## Sn3SeS5 (space group R3)
optPBE-vdW results
calculated energy gap: 1.1 eV

## CuAuO2 (space group R-3m, #166)
DFT-r2SCAN results
remark: without LO-TO splitting
highest optical phonon frequency at Γ: 639 cm-1

## BaPtAlSn2 (space group Imm2), on the lattice of BaPtInSn2
DFT-PBEsol results
wavenumber of the lowest-lying optical phonon at the Brillouin zone centre (negative if imaginary): 49.44 cm-1

## Al6AsN5 (space group P31m)
HSE06+BSE results
index of refraction n at a wavelength of 589 nm accounting for electron-hole attraction: 2.483

## Mn2CoSi (space group F-43m, #216), fixed Mn2RuSi cell
DFT-PBEsol results
remark: doubtful
wavenumber of the lowest-lying optical phonon at the Brillouin zone centre (negative if imaginary): 208.2 cm-1

## CaAuSi2 (space group P6_3/mmc, #194)
MACE-MPA-0 (machine-learned potential) results
C11: 107.3 GPa
C12: 121.0 GPa
C13: 32.74 GPa
C33: 61.42 GPa
C44: 20.10 GPa

## Cd2InPN4 (space group Pmn2_1, #31)
DFT-PBEsol results
remark: without LO-TO splitting
highest optical phonon frequency at Γ: 890 cm-1

## Sc2As (space group P-62m)
DFT-PBEsol results
volume: 19 A^3/atom

## LiGaSSe (space group R3m, #160)
rVV10 results
formation enthalpy: -0.6 eV/atom

## ScO2 (space group C2/m, #12)
DFT-r2SCAN results
mean clamped-ion dielectric constant: 4.474
isotropically averaged refractive index n(λ → ∞): 2.115

## CaAg2SiSTe3 (space group Cm, #8)
DFT-r2SCAN results
volume: 29 A^3/atom

## RhAsSe (space group Pca2_1, #29)
DFT-r2SCAN results
remark: without LO-TO splitting
highest optical phonon frequency at Γ: 285 cm-1